Computed values

Calculations on scandium oxide chloride (ScOCl) (Pmmn, No. 59) with r2SCAN+D4 yield a frequency of the lowest Γ-point optical mode of 76 cm⁻¹, a highest optical phonon frequency for q → 0 including the nonanalytic term of 668 cm⁻¹ and a lowest principal value of static ε_r of 4.38.
Calculations on ThAsSe (P4/nmm, No. 129) with DFT-PBEsol yield a crystal density of 9.14 g cm⁻³ and an electronic DOS g(E_F) of 0.42 per eV per atom.
With Boltzmann equation in PET-MAD (on a structure that the potential relaxed and DFT didn't), we obtain for La2GeI2 (P-3m1, No. 164) (temperature: 300) an isotropic average of the lattice thermal conductivity κ_l at 300 K from MLP-based BTE calculations of 3.20 W/mK, a lattice contribution to the thermal conductivity at 300 K, maximum over all directions (Boltzmann transport, machine-learnt potential) of 4.60 W/mK, a lowest directional lattice thermal conductivity at 300 K from the Boltzmann transport equation with a machine-learning interatomic potential of 0.30 W/mK, a lattice thermal conductivity anisotropy ratio κ_max/κ_min at 300 K (BTE, machine-learned potential) of 14.96, a Tr(κ_L)/3 of the isotope-pure crystal at 300 K from the phonon Boltzmann equation with an ML interatomic potential of 3.20 W/mK and an avg. phonon linewidth/frequency (300 K, BTE, ML potential) of 1.3 %.
With r2SCAN, of the electrons alone, at long wavelengths, we obtain for BeSnF4 (P21, No. 4) an optical index n of 1.586 and a n_max − n_min of 0.051.
With Boltzmann equation in r2SCAN, we obtain for KGaSnO4 (Pmmn, No. 59) (temperature: 300) an average lattice thermal conductivity at 300 K from the Boltzmann transport equation with r2SCAN of 4.67 W/mK, a smallest principal value of the lattice thermal conductivity tensor at 300 K calculated with the r²SCAN functional of 1.85 W/mK, a lattice thermal conductivity anisotropy κ_max/κ_min at 300 K (r2SCAN) of 3.4, a mean fractional phonon linewidth ⟨Γ/ω⟩ at T = 300 K from r²SCAN of 2.5 % and a fractional contribution of intermode tunnelling to κ_ph at T = 300 K from the phonon Boltzmann equation in r2SCAN of 8 %.
With a symmetry test for piezoelectricity, we obtain for A-type dipraseodymium trioxide (P-3m1, No. 164) a magnitude of d_33 along [001] of 0.0 pC/N, a highest piezoelectric coupling k² for thickness-longitudinal vibration of 0.0 %, a d_33,max of 0.0 pC/N, a piezoelectric coefficient e_33 along the direction of its maximum of 0.00 C/m2, a maximum effective transverse piezoelectric coefficient e31,f of 0.00 C/m2 and a piezoelectric voltage coefficient g_33 along the direction of its maximum of 0 mV m/N.
With DFT-r2SCAN, we obtain for La2AcTaO7 (Cmcm, No. 63) an E_f of -3.6 eV per atom.
With r2SCAN+rVV10, from the optical spectrum, we obtain for Cu4HgTe4 (Immm, No. 71) a ħω_p (Drude) of 4.81 eV.